Calculated properties

| compound | case | theory | remark | pressure coefficient of the energy separation from the VBM up to the (+1/0) level [meV/GPa] | pressure coefficient of the energy separation from the (+1/0) level up to the CBM [meV/GPa] |
|---|---|---|---|---|---|
| rhombohedral lanthanum aluminate | Mn-on-Al substitution, global-minimum configuration found for each charge state | DD-r2SCAN | rough, as the host's stress is far from linear; not checked against measurements | 33 | -41 |